At the DFT-LDA level, TiSiGe2 in P-4m2 (remark: doubtful: it includes the strain energy of another functional's geometry) shows a formation energy per atom of 0.40 eV/atom.

According to rVV10, Nb2MoWS2Se6 in Pmm2 (1 + 1 superlattice) has a formation energy per atom of -0.75 eV/atom.

At the MACE-MPA-0 (machine-learned potential) level, orthorhombic Y$_2$TlInO$_2$Se$_2$ in Pmm2 (1 + 1 superlattice) shows a formation energy per atom of -1.69 eV/atom.

At the PET-OMAD-S (machine-learned potential) level, hexagonal WRe$_3$ in P-6m2 shows a formation energy per atom of 0.12 eV/atom.

At the GGA-PBE level, monoclinic ScAlIn$_2$N$_4$ in P2/c (2 + 2 superlattice) shows a formation energy per atom of -0.50 eV/atom.

According to rVV10, cubic Mg$_3$Sb$_2$P$_4$ in P-43m has a formation energy per atom of -0.11 eV/atom.

According to PBE+D3, a 2D form of InGaS$_2$ (remark: doubtful: it includes the strain energy of another functional's geometry) has a formation energy per atom of -0.58 eV/atom.

According to r2SCAN+D3(BJ), Sb2TaNbC4 in P3m1 (1 + 1 superlattice) has a formation energy per atom of 0.60 eV/atom.

According to r2SCAN+rVV10, Cd2SSe in P63mc (remark: doubtful: it includes the strain energy of another functional's geometry) has a formation energy per atom of -0.75 eV/atom.

According to GGA-PBE, trigonal VSnSe$_4$ in P-3m1 (remark: doubtful: it includes the strain energy of another functional's geometry) has a formation energy per atom of -0.41 eV/atom.

At the r²SCAN level, orthorhombic CoPdSbAs in Pmm2 shows a formation energy per atom of -0.20 eV/atom.

According to GGA-PBE, monoclinic Ru$_2$Ni$_2$GeSi$_3$ in Pm has a formation energy per atom of -0.50 eV/atom.